Calculated properties

At the r2SCAN meta-GGA level, an O atom (bonded to 3 In and 1 Zn; 3.56 Å from the defect) at two interstitial H from a split H2 (charge 0; as one H on metal and a hydroxyl; the metals nearest to either H are In at 1.8 Å, Zn at 2.3 Å, Zn at 2.4 Å, In at 2.8 Å and In at 2.8 Å) in indium zinc oxide (amorphous, 5 In per 1 Zn) (remark: such values missed their lab check; a learned potential made the glass) shows a quadrupole coupling C_Q of ¹⁷O of 1.37 MHz and a field-gradient asymmetry η of 0.58.

According to r2SCAN meta-GGA, an In atom (bonded to 6 O; to 5 O without the defect; 3.56 Å from the defect) at an O vacancy with one H 3.4 Å away (charge -1; as H on metal; the missing O was bonded to 2 In, 1 Ga and 1 Zn; the metals nearest to the vacant site are In at 1.5 Å, In at 1.8 Å, In at 2.6 Å, In at 2.8 Å and Ga at 3.4 Å) in a-In–Ga–Zn–O with cation ratio In:Ga:Zn = 2:3:1 (remark: such values missed their lab check, which had only other elements; a learned potential made the glass; metals trap two of the electrons, and in HSE06 such forms are almost never as stable as charge +1) has a quadrupole coupling C_Q of ¹¹⁵In of 170 MHz and a field-gradient asymmetry η of 0.65.

At the optB88-vdW//rev-vdW-DF2 level, the reaction Cu(CH3CH(CH2)CH3)* → Cu* + CH3CH(CH2)CH3* on Al/Cu-terminated θ-CuAl2(101) (remark: this method puts whole depositions too far uphill; a bond is so stretched that an adsorbate may be little more than its pieces) shows a reaction energy (each species adsorbed separately) of -0.28 eV.

According to r2SCAN ΔSCF on r2SCAN+rVV10 geometries, an O atom (in C2H7NOSb; bonded to H and Sb; accepting an H bond from O) of the adsorbed product of the step O-Sb(NMe2)2* + H2O → O-Sb(NMe2)(OH)* + HNMe2 (earlier: Sb(NMe2)3 binds at O-H and loses NMe2 as HNMe2) on α-cristobalite SiO2(101) with 4.9 single silanols per nm² (coverage 0.61 per nm²) (remark: its lab check passed, but had no case like this; the product may have lower forms; less sure, as electrons probably drifted into a level that the hole pulls down) has a core-level O 1s binding energy (from the vacuum level of the adsorbate-free surface, calibrated to one measured line) of 538.16 eV, a core-level O 1s binding-energy shift (relative to the substrate's own line) of 0.18 eV and a final-state (screening) part of the O 1s shift (relative to the substrate's own line) of -0.31 eV.

According to r2SCAN meta-GGA, substitutional Ga_Si near the interface of Si₄O₅N₂ with an Si(001) substrate (1.6 Å into the amorphous Si4O5N2 from interface 2, at a site bonded to 1 N + 3 O, Fermi level at the VBM of Si, against α-Ga and Si) (remark: one site in one model; not checked against measurements) has a formation energy (charge -1) of 3.48 eV.

According to LAK ΔSCF on r2SCAN geometries, an In atom (with a share of the trapped electrons; neighbours O at 2.16, 2.23, 2.25, 2.41 and 2.43 Å; nearest metal Zn at 2.91 Å; 1.75 Å from the defect) at an O vacancy holding one H (charge -1; as H on metal; the missing O was bonded to 3 In; nearest metals In at 1.7 Å, In at 1.7 Å, In at 2.2 Å, Zn at 3.1 Å and Zn at 3.3 Å) in underdense amorphous InGaZnO₄ of density 4.75 g/cm³ (remark: not checked against measurements; a learned potential made the glass; it may ionize in a larger cell; metals trap two of the electrons, and in HSE06 such forms are almost never as stable as charge +1; without the cell's charged background, about 0.2 eV higher per unit of positive charge) has a core-level In 3d binding-energy shift (relative to its element's mean in the defect-free film) of -0.48 eV.

According to DFT (PBEsol), wurtzite Zn0.67Mg0.33O with S on 4.17% of the anion sites (stress-free, one quasi-random Zn32Mg16O46S2 cell, lowest unconstrained path found for polarization reversal in 48 formula units) (remark: not checked against measurements) has a switching barrier of 53.6 meV per formula unit.

According to r2SCAN ΔSCF, an O atom (neighbours Ga at 1.90 Å (which has 4 O), Zn at 2.03 Å (4 O), Zn at 2.14 Å (4 O), In at 2.17 Å (4 O)) in a-In–Ga–Zn–O with cation ratio In:Ga:Zn = 1:1:4 (defect-free, melt-quenched sample 6) (remark: not checked against measurements; a learned potential made the glass) has a core-level O 1s binding-energy shift (relative to its element's mean in the defect-free film) of 0.33 eV.

According to rev-vdW-DF2, an ordered monolayer of the amine C18H39N (R-NH2 → RNH2*, R = octadecyl) on Re(0001) (clean surface) (remark: this kind of calculation missed its lab check) has a packing density with the lowest energy per molecule (out of 3.81, 4.36 and 5.08) of 3.81 molecules/nm².

At the r2SCAN meta-GGA level, Pt on Si's site next to interstitial F in diamond cubic Si (Fd-3m) (net spin 0 μB at charge +1 and 1 μB at charge 0, in a metastable form at charge +1) (remark: such barriers missed their lab check, and real ones can be far lower) shows a Marcus capture barrier (electron capture at charge +1) of 0.21 eV and a Marcus capture barrier (hole capture at charge 0) of 0.23 eV.

At the DD-r2SCAN level, C on La's site in hexagonal La2O3 (P-3m1) (net spin 2 μB at charge +3 and 1 μB at charge +2) (remark: the same atoms are lower as another defect; such values missed their lab check) shows a relaxation energy (charge +3, from the geometry of charge +2) of 1.10 eV, a Huang Rhys factor (charge +3, from the geometry of charge +2) of 40, an effective phonon energy (charge +3, along the +3/+2 configuration coordinate) of 23 meV, a relaxation energy (charge +2, from the geometry of charge +3) of 1.25 eV, a Huang Rhys factor (charge +2, from the geometry of charge +3) of 42 and an effective phonon energy (charge +2, along the +3/+2 configuration coordinate) of 26 meV.

According to r2SCAN meta-GGA, the bound S–vacancy pair, with the vacancy on the Si site, in zirconium disilicide (Cmcm, #63) (most stable of the nonequivalent Si vacancy sites) (remark: not checked against measurements; includes the vacancy's move to another kind of site) has a log10 of the vacancies per host atom needed to trap half of the S (100 °C) of -49.7, a log10 of the vacancies per host atom needed to trap half of the S (400 °C) of -27.6 and a log10 of the vacancies per host atom needed to trap half of the S (800 °C) of -17.3.

According to HSE06 on r2SCAN geometries, an O atom (bonded to 1 In, 1 Ga and 1 Zn at 1.82 to 2.11 Å) in a-In–Ga–Zn–O with cation ratio In:Ga:Zn = 1:1:2 (defect-free, melt-quenched sample 7) (remark: such values missed their lab check; a learned potential made the glass) has a quadrupole coupling C_Q of ¹⁷O of 5.00 MHz.

At the B3LYP-D4/C-PCM level, the first intermediate in the aqueous cleavage of the Si-Ge bond of Si(OH)3-Ge(SiH3)3 (a cluster model of SiGe) by F⁻ (3 further explicit waters, etchant at 1 mol/L, associative path; at this point: adduct) shows a Si-Ge distance (bond to the leaving group) of 2.407 Å, a Si-F distance (new bond) of 1.821 Å and an angle between the new bond and the bond to the leaving group of 86 degrees.

According to RPBE ΔSCF on r2SCAN+rVV10 geometries, a surface Ru atom (bonded to 9 Ru, and to Hf of the adsorbate; 0.1 Å below the adsorbate-free surface's top heavy atom) beside intact adsorbed Hf(OiPr)4 on adsorbate-free Ru (0001) facet (surface coverage 0.63 nm⁻²) (remark: its lab check passed, but had no case like this) has a core-level Ru 3d5/2 binding energy (from the Fermi level, calibrated to one measured line) of 279.49 eV and a core-level Ru 3d5/2 binding-energy shift (relative to the substrate's own line) of -0.50 eV.

According to r2SCAN meta-GGA, an O atom (bonded to 2 In, 1 Ga and 1 Zn; 2.31 Å from the defect) at interstitial H (charge -1; as a hydroxyl; nearest metals Zn at 2.4 Å, Zn at 2.4 Å, In at 2.6 Å, In at 2.7 Å and Ga at 3.1 Å) in amorphous In-Ga-Zn oxide (In:Ga:Zn = 5:1:6) (remark: not checked against measurements; a learned potential made the glass; it may ionize in a larger cell; metals trap two of the electrons, and in HSE06 such forms are almost never as stable as charge +1; without the cell's charged background, about 0.2 eV higher per unit of positive charge; with the core hole its sign may differ) has an initial-state O 1s binding-energy shift (relative to its element's mean in the defect-free film) of 0.27 eV and an initial-state O 1s binding-energy shift (relative to the same atom without the defect) of -0.24 eV.

According to r2SCAN meta-GGA, an O atom (bonded to 1 In and 2 Ga at 1.88 to 2.26 Å) (the higher in coupling of 2 such) in amorphous In-Ga oxide (In:Ga = 1:1) (defect-free, quenched sample 5) (remark: such values missed their lab check; a learned potential made the glass) has a quadrupole coupling C_Q of ¹⁷O of 5.14 MHz and a field-gradient asymmetry η of 0.37.

At the ωB97M-V/SMD//B3LYP-D4 with no outer waters level, [Sn(C₂H₄NO₂)(H₂O)₂]⁺(aq) + C₂H₄NO₂⁻(aq) ⇌ [Sn(C₂H₄NO₂)₂](aq) + 2 H₂O (ligand, in any protonation state: glycinate) (remark: this method missed its lab check; the method's mean absolute error on like measurements is 9.3 log units) shows a log10 of the binding constant at 25 °C of 14.0 and a standard Gibbs energy of reaction at 25 °C of -79.8 kJ/mol.

According to r2SCAN meta-GGA, an Os_{Ta} center in tantalum nitride (P6̄m2, #187) has a Bader charge of Os of 0.35 e, a magnetic moment of Os of 0 μB, a relaxation volume of -0.1 Å³, a shortest Os-N distance of 2.16 Å and a shortest Os-Ta distance of 2.69 Å.

At the DLPNO-CCSD(T)/CBS//B3LYP-D4 plus ωB97M-V/SMD solvation level, HF-mediated scission of the B–N bond in B(NH₂)₂–NHB(NH₂)₂ in water (boron nitride cluster model) (associative attack at 1 molar etchant, with 3 more water molecules included explicitly) (remark: this method missed its lab check; in ωB97M-V/SMD it lies below a neighboring minimum, so is no barrier from that side) shows a Gibbs energy of the second transition state relative to the separated reactants (H transfer, 25 °C) of 29.5 kJ/mol and a Gibbs energy of the third transition state relative to the separated reactants (H transfer, 25 °C) of 27.5 kJ/mol.

At the r2SCAN-D4/SMD//B3LYP-D4 level, aqueous-phase Si–N bond cleavage by H2O in the silicon nitride model cluster SiF₃-NHSiH₃ (4 additional explicit water molecules, pure water, associative mechanism) (remark: this method missed its lab check; rough, as its top isn't a saddle; ωB97M-V's Si-N barriers are far below those from measured etch rates) shows a Gibbs energy barrier at 25 °C (largest rise from the reactants or any minimum reached first) of 20.7 kJ/mol and a log10 of the Eyring rate per bond in s⁻¹ (25 °C, in pure water) of 9.2.

According to HSE06 on r2SCAN+rVV10 geometries, Ge/Ti co-substituted Pca2₁ ZrO₂ (Ge on 6.25% of cation sites, Ti on 6.25% of cation sites) (zero stress, one Zr₂₈Ge₂Ti₂O₆₄ SQS supercell, coherent switching path through the t-phase) (remark: not checked against measurements; the polar phase is strongly distorted) has a switching barrier of 24.6 meV per formula unit.

According to r2SCAN meta-GGA, the N_{O}–N_{O} complex in anatase titanium dioxide (charge +4, C2 symmetry, atom: one of the defect's two N, with 1 N and 2 Ti as neighbours) has a single-atom (Einstein) wavenumber (stiffest axis, with all other atoms held) of 1660 cm-1, a single-atom (Einstein) wavenumber (middle axis, with all other atoms held) of 358 cm-1 and a single-atom (Einstein) wavenumber (softest axis, with all other atoms held) of 261 cm-1.

At the DD-PBE0 on HSE06 geometries level, interstitial Au in 4H-SiC (P63mc) (4H polytype, charge +2, spin 1/2, about Cs symmetry, nucleus: C with 4 Si at 1.88 to 1.89 Å, 2.86 Å from the atom with the most spin) shows an isotropic ¹³C hyperfine coupling a of 12.0 MHz, an axial ¹³C hyperfine coupling b (A∥ = a + 2b) of 3.96 MHz and a net spin on the atom (in its Voronoi cell) of 0.036 electrons.

At the r2SCAN+rVV10//rev-vdW-DF2 level, adsorbed SiHCl₃ on CoSi(100) (mixed Co/Si termination, 13.7 Si/nm² preadsorbed) (simulation cell of 1.17 nm² in the surface plane) (remark: the same calculation in rev-vdW-DF2 missed its lab check on clean surfaces; the slab's lower magnetic state isn't used) shows an adsorption energy (negative if bound) of -0.44 eV.

According to HSE06 hybrid DFT, the W_{Hf}–C_{O} complex in ordered Hf₀.₅Zr₀.₅O₂ (Pc, #7) (polar orthorhombic phase, Hf and Zr in alternate (001) planes, charge +1, spin 1/2, on the O site with 2 Hf and 1 Zr at a mean 2.11 Å, about C1 symmetry, nucleus: O with 1 W at 2.07 Å, 1 Hf at 2.08 Å and 1 Zr at 2.22 Å, 2.6 Å from the atom with the most spin) (remark: this charge is never the stable one) has an isotropic ¹⁷O hyperfine coupling a of -11.1 MHz, an axial ¹⁷O hyperfine coupling b (A∥ = a + 2b) of -11.6 MHz, a quadrupole coupling eQVzz/h of ¹⁷O of -3.03 MHz, a field-gradient asymmetry η of 0.69, a net spin on the atom (in its Voronoi cell) of 0.067 electrons and a net s spin on the atom (in its PAW sphere) of 0.002 electrons.

At the RPBE//rev-vdW-DF2 level, the reaction of adsorbed N,N'-dimethylacetamidinate with adsorbed H₂O to give adsorbed N,N'-dimethylacetamidine and adsorbed OH on Co(0001) (HMe-amd: N,N'-dimethylacetamidine, Me-amd: N,N'-dimethylacetamidinate) (remark: not checked against measurements) shows a reaction energy (each species adsorbed separately) of 0.15 eV.

According to r2SCAN+rVV10, the band of the antisymmetric C-H stretch of CH3 bonded to Si (6 modes per cell) at the reacting site after the step SiMe3(NMe2) → SiMe3* + NMe2* on bare (111)-oriented Au (lateral cell size 1.2 nm²) (remark: such values missed their lab check in r2SCAN+rVV10; the real surface's full reconstruction is left out; the product may have lower forms) has a harmonic wavenumber (intensity-weighted mean) of 3077 cm-1, an anharmonic wavenumber (Morse estimate) of 2948 cm-1 and a harmonic wavenumber with D in place of H of 2275 cm-1.

According to rev-vdW-DF2//r2SCAN+rVV10, the etch step (*N)2(*NH)SiF + HF(g) + NH3(g) → (*N)2SiF2···*NH2 + NH3(g) (HF adding across the Si-N back bond (to *NH), with NH3 as the proton's relay) on β-Si₃N₄(0001) passivated by 6.0 OH and 6.0 NH per nm² (lateral cell area of 1.50 nm²) (remark: not checked against measurements; the surface is metastable, as it has a lower form) has a reaction energy (from the separated reactants to the separated products) of 0.30 eV, a reaction energy (from the separated reactants to the adsorbed products, before desorption) of -0.58 eV and a desorption energy of the gaseous product of 0.88 eV.

At the HSE06 ΔSCF on r2SCAN+rVV10 geometries level, a surface F atom (bonded to Hf; 1.7 Å below the adsorbate-free surface's top heavy atom) beside intact adsorbed CO2 on amorphous HfO₂ surface at a coverage of 6.7 F atoms per nm² (surface coverage 0.84 nm⁻²) (remark: its lab check passed, but had no case like this; one small patch, and a learned potential made the glass; the surface is metastable, as it has a lower form; a bond of the surface opens) shows a core-level F 1s binding energy (from the vacuum level of the adsorbate-free surface, calibrated to one measured line) of 690.46 eV.

According to HSE06 hybrid DFT, a Crᵢ center in ordered ZnSe₀.₂₅S₀.₇₅ (P4̄3m, #215) (alloy with an ordered atomic arrangement) (remark: a lower state may be missing; less sure for a partly filled d or f shell; the host's gap may be too narrow; this method missed its lab check) has a transition level above valence band (+2/+1) of 1.10 eV and a transition level below conduction band (+2/+1) of 1.94 eV.

At the transition-state theory on RPBE with r2SCAN+rVV10's prefactor level, a single gallium atom on the (100) face of copper (remark: the same calculation in r2SCAN+rVV10 missed its lab check on barriers; the prefactor is assumed, and may be tenfold off) shows a rate per path of exchange with a surface atom (25 °C) of 43 s⁻¹, a rate per path of exchange with a surface atom (100 °C) of 7000 s⁻¹, a rate per path of exchange with a surface atom (250 °C) of 2.3e+06 s⁻¹ and a rate per path of exchange with a surface atom (400 °C) of 5.7e+07 s⁻¹.